Computed values

Crystal  Space group  Case  Method  Result
Co₆V₇  -  (101̄1)-cut slab, slab thickness of about 8 Å  DFT-PBEsol  unit cell dimension a 4.656 Å; lattice parameter b 16.17 Å; mean distance to the closest neighbouring atom 2.349 Å; thickness between the outermost atoms 7.215 Å
Ti₈C₅  R3̄m  chlorine replacing carbon (ClC) (site 2 of 3), doped with 5% chlorine  DFT-r2SCAN  unit cell dimension a 6.166 Å; lattice parameter c 14.93 Å; mean dopant-site bond length (CN = 6) 2.329 Å; ΔV_atom/V_atom 2.002 %
Sn₃InCuAu  P3m1  -  DFT-r2SCAN  unit cell dimension a 4.391 Å; lattice parameter c 16.82 Å
TaMnRuGa  F-43m  -  DFT-PBEsol  unit cell dimension a 6.035 Å; mass density 12.29 g/cm^3; mean distance to the closest neighbouring atom 2.613 Å; shortest interatomic contact 2.613 Å